First-principles data

crystal & space group & theory & formation energy from the elements [eV/atom] & lab value \\
\hline
Ge$_{5}$Te$_{6}$ & No. 166 & HSE06+D3 & -0.1 & - \\
Cu$_{2}$SnTe$_{3}$ & No. 44 & r²SCAN+rVV10 & -0.1 & Cu2SnTe3 (phase not stated): formation enthalpy -118.7 kJ/mol, or -0.205 eV/atom (298 K, EMF) \\
Na$_{6}$OTe$_{2}$ & No. 225 & r2SCAN & -1.1 & - \\
Sr$_{4}$Zn$_{3}$Ge & No. 38 & r2SCAN & -0.3 & - \\
CuGa$_{2}$AsS$_{2}$ & No. 119 & r2SCAN & -0.6 & - \\
Rb$_{2}$Mg$_{5}$Ga$_{3}$ & No. 139 & r2SCAN & -0.1 & - \\
Tl2CdSnTe4 & I-42m & r2SCAN & -0.4 & - \\
MgZn$_{3}$O$_{4}$ & No. 8 & r²SCAN+rVV10 & -2.0 & - \\
CsAsCl$_{4}$ & No. 57 & r2SCAN & -1.3 & - \\
CaFeO2 & R-3m & r²SCAN+U & -2.3 & - \\
RbCO$_{2}$N$_{4}$ & No. 2 & HSE06 & -0.1 & - \\
wurtzite mercury(II) selenide & - & r²SCAN+rVV10 & -0.2 & HgSe (α, F-43m): formation enthalpy -57 kJ/mol (298.15 K, third-law evaluation, uncertainty 20, torsion-effusion vapour pressure) \\